First-principles data

[r²SCAN shifted to the HSE06 gap] Na3AsO3S (R3c): long-wavelength index of refraction = 1.73, high-frequency dielectric constant = 2.99, refractive index n (λ = 589 nm) = 1.76, long-wavelength birefringence = 0.112, birefringence at 589 nm = 0.127, Abbe value = 33
[r²SCAN shifted to the HSE06 gap] Sr2BN2F (Pnma): long-wavelength index of refraction = 1.85, high-frequency dielectric constant = 3.42, refractive index n (λ = 589 nm) = 1.89, long-wavelength birefringence = 0.160, birefringence at 589 nm = 0.184, Abbe value = 27
[r²SCAN+rVV10 shifted to the HSE06 gap] Na3Mn2Se4 (C2/c): long-wavelength index of refraction = 3.04, high-frequency dielectric constant = 9.22, refractive index n (λ = 589 nm) = 2.44, long-wavelength birefringence = 0.933, birefringence at 589 nm = 0.701, photon energy at which the direct absorption coefficient reaches 1 μm⁻¹ = 0.78 eV
[r²SCAN+rVV10 shifted to the HSE06 gap] Na3TlCl4 (Pmmm): long-wavelength index of refraction = 1.77, high-frequency dielectric constant = 3.12, refractive index n (λ = 589 nm) = 1.81, long-wavelength birefringence = 0.064, birefringence at 589 nm = 0.079, Abbe value = 24
[r²SCAN+rVV10 shifted to the HSE06 gap] Hg3S2I2 (Imma): long-wavelength index of refraction = 2.45, high-frequency dielectric constant = 6.01, refractive index n (λ = 589 nm) = 2.64, long-wavelength birefringence = 0.032, birefringence at 589 nm = 0.040, photon energy at which the direct absorption coefficient reaches 1 μm⁻¹ = 2.68 eV
[r²SCAN shifted to the HSE06 gap] ZnSiF6 (R-3): long-wavelength index of refraction = 1.42, high-frequency dielectric constant = 2.01, refractive index n (λ = 589 nm) = 1.42, long-wavelength birefringence = 0.000, birefringence at 589 nm = 0.000, Abbe value = 130
[r²SCAN+rVV10 shifted to the HSE06 gap] Ba4GeP4 (P42/nmc): long-wavelength index of refraction = 2.87, high-frequency dielectric constant = 8.25, refractive index n (λ = 589 nm) = 3.26, long-wavelength birefringence = 0.039, birefringence at 589 nm = 0.150, photon energy at which the direct absorption coefficient reaches 1 μm⁻¹ = 1.43 eV
[r²SCAN+rVV10 shifted to the HSE06 gap] BaTcO4I (C2/m): long-wavelength index of refraction = 2.11, high-frequency dielectric constant = 4.43, refractive index n (λ = 589 nm) = 2.42, long-wavelength birefringence = 0.084, birefringence at 589 nm = 0.632, photon energy at which the direct absorption coefficient reaches 1 μm⁻¹ = 1.31 eV
[r²SCAN shifted to the HSE06 gap] In2WO6 (Pnnm): long-wavelength index of refraction = 2.11, high-frequency dielectric constant = 4.46, refractive index n (λ = 589 nm) = 2.19, long-wavelength birefringence = 0.193, birefringence at 589 nm = 0.220, Abbe value = 20
[r²SCAN+U+rVV10 shifted to the HSE06 gap] CsPuVI6 (P312): long-wavelength index of refraction = 1.86, high-frequency dielectric constant = 3.44, refractive index n (λ = 589 nm) = 1.91, long-wavelength birefringence = 0.047, birefringence at 589 nm = 0.067, photon energy at which the direct absorption coefficient reaches 1 μm⁻¹ = 2.70 eV
[r²SCAN+U shifted to the HSE06 gap] RbCoInF6 (C2/c): long-wavelength index of refraction = 1.44, high-frequency dielectric constant = 2.08, refractive index n (λ = 589 nm) = 1.45, long-wavelength birefringence = 0.019, birefringence at 589 nm = 0.020, Abbe value = 61
[r²SCAN shifted to the HSE06 gap] Na2PaNpO6 (P21/c): long-wavelength index of refraction = 1.99, high-frequency dielectric constant = 3.95, refractive index n (λ = 589 nm) = 2.04, long-wavelength birefringence = 0.052, birefringence at 589 nm = 0.057, Abbe value = 26
[r²SCAN shifted to the HSE06 gap] Na3Dy3PaS8 (R-3m): long-wavelength index of refraction = 2.18, high-frequency dielectric constant = 4.73, refractive index n (λ = 589 nm) = 2.19, long-wavelength birefringence = 0.163, birefringence at 589 nm = 0.128, photon energy at which the direct absorption coefficient reaches 1 μm⁻¹ = 1.84 eV
[r²SCAN+rVV10 shifted to the HSE06 gap] MgCd2Br6 (C2/m): long-wavelength index of refraction = 1.94, high-frequency dielectric constant = 3.77, refractive index n (λ = 589 nm) = 1.99, long-wavelength birefringence = 0.036, birefringence at 589 nm = 0.040, Abbe value = 29
[r²SCAN shifted to the HSE06 gap] Ba3CrO6 (Cmc21): long-wavelength index of refraction = 2.02, high-frequency dielectric constant = 4.09, refractive index n (λ = 589 nm) = 2.61, long-wavelength birefringence = 0.139, birefringence at 589 nm = 0.449, photon energy at which the direct absorption coefficient reaches 1 μm⁻¹ = 2.08 eV
[r²SCAN+rVV10 shifted to the HSE06 gap] Hg3GeTe2F6 (C2/m): long-wavelength index of refraction = 2.34, high-frequency dielectric constant = 5.48, refractive index n (λ = 589 nm) = 2.53, long-wavelength birefringence = 0.267, birefringence at 589 nm = 0.338, Abbe value = 8.7